Zr2PtS6 (P-3m1), +1% uniaxial strain along [1-100] by HSE06+D3 -> lowest zone-center optical phonon frequency (negative if imaginary) 21.24 cm-1
ordered Nb₂Mo₀.₅W₀.₅CN₂ (Cm) by WC -> average DOS within approximately ±0.4 eV of the Fermi level 0.209 states/eV per atom
ordered Hg₀.₅Zn₀.₅Se (I-42d) by HSE06 hybrid DFT -> calculated direct gap E_g,dir 0.960 eV, harmonic average of the effective mass of holes over crystal directions 0.222 m₀
Rh₃PtAl₄ (Pmmm), at 1.5 GPa by r2SCAN meta-GGA -> calculated E_gap 0.00 eV
MnBi₂O₆ (P-31m) by SCAN (remark: not the ground state; doubtful: it includes the strain energy of another functional's geometry) -> enthalpy of formation -1.09 eV/atom
Sr₂AlTaO₆ (I4/m) by HSE06 hybrid DFT -> elastic stiffness constant C33 319.6 GPa, elastic stiffness constant C44 131.3 GPa, Poisson's ratio (Voigt–Reuss–Hill average) 0.241, polycrystalline longitudinal elastic wave velocity v_l 7.131 km/s, polycrystalline transverse sound velocity 4.166 km/s, elastic-constant Debye temperature T_D 604.7 K
Co₄Al₃Ge (P4/mmm), -3% biaxial strain in the (001) plane by HISS (remark: doubtful: the cells may be in different spin or electronic states, so their differences needn't come from the stated change) -> lowest zone-center optical phonon frequency (negative if imaginary) -415.1 cm-1
ordered Mg₀.₇₅Cd₀.₂₅O (P4/mmm) by HSE06 hybrid DFT (remark: doubtful: it includes the strain energy of another functional's geometry) -> enthalpy of formation -2.29 eV/atom
VPt (P4/mmm), +4.5% biaxial strain in the (100) plane, other dimensions held by MEAM (force field) -> lowest zone-center optical phonon frequency (negative if imaginary) 79.54 cm-1
CdSbP (I2₁2₁2₁) by DFT (PBEsol) -> elastic-constant Debye temperature T_D 217.5 K
Co₂Fe (C2/c), +2.4% uniaxial strain along [010] by BLYP -> average DOS within approximately ±0.2 eV of the Fermi level 1.097 states/eV per atom, spin polarization near the Fermi level -48.07 %, largest local magnetic moment (spin contribution) 2.483 μ_B
CoPS (Pmn2₁), -2% uniaxial strain along [100] by PET-OMat-S (machine-learned potential) (remark: without LO-TO splitting) -> maximum zone-center phonon frequency (no LO-TO splitting) 451 cm-1